DFT results

Crystal; Space group; System; Functional; Result
MgAlIn2 intermetallic; I-4m2, no. 119; (001) plane strained biaxially by +3%; r2SCAN; "density of states within about 0.2 eV of the Fermi level 0.375 states/eV per atom; mean Fermi velocity 12.87 10⁵ m/s; mean in-plane stress, positive in tension 1.121 GPa"
HfReSe2Te2; P-6m2; -; BEEF-vdW; density of states within about 0.2 eV of the Fermi level 0.538 states/eV per atom